Compound & Case & Theory & Remark & Result \\
\hline
N–O bond scission of NO* to N* + O* over the Si termination of Mo5Si3(110) & - & optB88-vdW//rev-vdW-DF2 & not checked against measurements & energy of reaction with all species adsorbed separately -2.75 eV \\
CNC* → CN* + C* on Ni(111) & - & optB88-vdW//rev-vdW-DF2 & not checked against measurements & energy of reaction with all species adsorbed separately -0.43 eV \\
the reaction AlH2F* → AlH2* + F* on Al/Ni-terminated NiAl(110) & - & r²SCAN+rVV10//rev-vdW-DF2 & this method puts whole depositions too far uphill & energy of reaction with all species adsorbed separately 0.91 eV \\
the reaction RuF3* → RuF2* + F* on Ru/Si-terminated CsCl-type RuSi(110) & - & RPBE//rev-vdW-DF2 & this method puts whole depositions too far uphill & energy of reaction with all species adsorbed separately -0.44 eV \\
bare molybdenum(110) & reaction Ru(tmm)(CO)3 → Ru(tmm)(CO)2* + CO* (Ru(tmm)(CO)3 = tricarbonyl(trimethylenemethane)ruthenium) at a full inhibitor layer of acetylacetone (enol) (bound by Hacac → C5H7O2* + ½ H2; 3.3 per nm²), less one molecule per cell,, 1.54 nm² supercell & rev-vdW-DF2//r²SCAN+rVV10 & not checked against measurements & ΔE, separated reactants → adsorbed products -0.94 eV \\
*WCl6 + *SiI3 → *WCl5 + *SiClI3 on Si-terminated tetragonal-phase WSi2(112) & - & optB88-vdW//rev-vdW-DF2 & this method puts whole depositions too far uphill; an adsorbate has partly split & energy of reaction with all species adsorbed separately -0.23 eV \\
model native oxide of W: a-WO3, 4.1 OH nm⁻² & reaction O-H* + Hf(NMe2)4 → O-Hf(NMe2)3* + HNMe2 (Hf(NMe2)4 = tetrakis(dimethylamido)hafnium) at a full inhibitor layer of trimethoxy(propyl)silane (bound by Si(nPr)(OMe)3 + H* → SiC5H13O2* + CH4O; 2.0 per nm²), less one molecule per cell,, 1.46 nm² supercell & HSE06-D3(BJ)//r²SCAN+rVV10 & not checked against measurements; one patch of a glass that a learned potential made & ΔE, separated reactants → adsorbed products -2.29 eV; overall reaction energy, separated reactants to separated products -1.74 eV \\
the reaction CCHCHC* → 2 CHC* on Ru(10-11) & - & RPBE//rev-vdW-DF2 & not checked against measurements & energy of reaction with all species adsorbed separately 0.21 eV \\
dissociation of adsorbed CH2CC to adsorbed CHCC and H on Sc/Si-terminated ScSi(010) (unit cell with c < a < b) & - & r²SCAN+rVV10//rev-vdW-DF2 & not checked against measurements; the program warned about an electronic state & energy of reaction with all species adsorbed separately 0.18 eV \\
Br2(a) → 2 Br(a) on MoSi2(112) (tetragonal, Si termination) & - & optB88-vdW//rev-vdW-DF2 & not checked against measurements & energy of reaction with all species adsorbed separately -2.59 eV \\
reaction cyclo[C(CH3)(NCH3)N(CH3)Si]* → SiN(C(CH3)(NCH3))(CH3)* on Ir(111) & - & optB88-vdW//rev-vdW-DF2 & not checked against measurements & energy of reaction with all species adsorbed separately -0.28 eV \\
bare cobalt(0001) & reaction Ru(EtCp)2 → Ru(EtCp)* + EtCp* (Ru(EtCp)2 = bis(ethylcyclopentadienyl)ruthenium) at a full inhibitor layer of aniline (bound by aniline → C6H6N* + ½ H2; 2.0 per nm²), 1.47 nm² supercell & rev-vdW-DF2//r²SCAN+rVV10 & not checked against measurements; the inhibitors move aside, over an unknown barrier & ΔE, separated reactants → adsorbed products 0.13 eV \\
the reaction TiI* → Ti* + I* on N/Ti-terminated TiN(100) & - & optB88-vdW//rev-vdW-DF2 & this method puts whole depositions too far uphill & energy of reaction with all species adsorbed separately 0.89 eV \\
a-InGaZnO4 with an OH site density of 6.9 sites/nm² & reaction O-H* + Ru(EtCp)2 → O-Ru(EtCp)* + EtCpH (Ru(EtCp)2 = bis(ethylcyclopentadienyl)ruthenium) at a full inhibitor layer of butanethiol (bound by BuSH + OH* → C4H9S* + H2O; 5.2 per nm²), less one molecule per cell,, 1.16 nm² supercell & optB88-vdW//r²SCAN+rVV10 & not checked against measurements; a spectator ligand has slipped on or left its metal; one patch of a glass that a learned potential made; the reference layer relaxed to a lower form; the slab has a lower form & ΔE, separated reactants → adsorbed products 2.75 eV \\
H-transfer step from adsorbed CHNH to the Rh(111) surface, CHNH* → CNH* + H* & - & rev-vdW-DF2 & not checked against measurements & energy of reaction with all species adsorbed separately 0.01 eV \\
SiCl2F2* dissociation to SiCl2F* + F* on Si-terminated PtSi(011) (cell axes ordered b < a < c) & - & RPBE//rev-vdW-DF2 & not checked against measurements & energy of reaction with all species adsorbed separately -1.14 eV \\